Calculated properties

At the rev-vdW-DF2 level, gaseous RhC22H38N4, the monomer of Rh2(C11H19N2)4 (C11H19N2 has SMILES CC(C)(C)c1cc(C(C)(C)C)[n-]n1) (from the C2/c polymorph, 2 formula units per primitive cell) shows a lowest harmonic vibrational frequency of 9 cm⁻¹.

According to rev-vdW-DF2, gaseous Hf(C11H19O2)4 (C11H19O2 has SMILES CC(C)C(=O)C=C([O-])CC(C)(C)C) (from the C2/c polymorph, 2 formula units per primitive cell) has a lowest harmonic vibrational frequency of 8 cm⁻¹.

According to rev-vdW-DF2, gaseous Ga2(NEt2)2(tBu)2Cl2 (from the P-1 crystal, 1 f.u. per primitive cell) has a lowest harmonic vibrational frequency of 10 cm⁻¹.